First-principles data

Pd2SbTi in P4/mmm, no. 123 was studied in r²SCAN, where its density of states within about 0.4 eV of the Fermi level equals 0.670 states/eV per atom.